Computed values

Within r²SCAN, Ge1 In3 Pt1 Rh1 Y3 in P-6 is found to have a ρλ product along the least favorable axis of 40.5 ×10⁻¹⁶ Ω m².

Ni3 Pt1 Sc2 Si4 in P-4m2 was studied in r²SCAN, where its ρλ product along the least favorable axis equals 19.9 ×10⁻¹⁶ Ω m².

Hf2 Pt1 V3 in R-3m was studied in r²SCAN, where its ρλ product along the least favorable axis equals 21.1 ×10⁻¹⁶ Ω m².

Within r²SCAN, Au1 In3 Pd2 Sc3 in P-62m is found to have a ρλ product along the least favorable axis of 47.7 ×10⁻¹⁶ Ω m².

Ag1 In2 La8 in Immm was studied in r²SCAN, where its ρλ product along the least favorable axis equals 25.6 ×10⁻¹⁶ Ω m².

Within r²SCAN, Ca2 Li1 Rh2 in Immm is found to have a ρλ product along the least favorable axis of 63.0 ×10⁻¹⁶ Ω m².

Within r²SCAN, Mo8 Nb1 Ta2 in C2/m is found to have a ρλ product along the least favorable axis of 10.4 ×10⁻¹⁶ Ω m².

Pd2CuAu in P4/mmm was studied in r²SCAN, where its ρλ product along the least favorable axis equals 13.1 ×10⁻¹⁶ Ω m².

Al1 Ta3 V8 in R3m was studied in r²SCAN, where its ρλ product along the least favorable axis equals 18.0 ×10⁻¹⁶ Ω m².

Within r²SCAN, B2 Ru5 Ti1 W2 in P4/mbm is found to have a ρλ product along the least favorable axis of 70.6 ×10⁻¹⁶ Ω m².

Au1 La1 Pt1 in C2/m was studied in r²SCAN, where its ρλ product along the least favorable axis equals 24.3 ×10⁻¹⁶ Ω m².

Within r²SCAN, La2RhGa2 in C2/m is found to have a ρλ product along the least favorable axis of 40.3 ×10⁻¹⁶ Ω m².

Within r²SCAN, Au1 Ca1 Zn3 in Cmcm is found to have a ρλ product along the least favorable axis of 13.4 ×10⁻¹⁶ Ω m².

Within r²SCAN, ScHfRu2 in P4/mmm is found to have a ρλ product along the least favorable axis of 11.4 ×10⁻¹⁶ Ω m².

Ca3Ni2Sn3 in Cmcm was studied in r²SCAN, where its ρλ product along the least favorable axis equals 26.1 ×10⁻¹⁶ Ω m².

Within r²SCAN, Sc2MgIr in P4/mmm is found to have a ρλ product along the least favorable axis of 22.7 ×10⁻¹⁶ Ω m².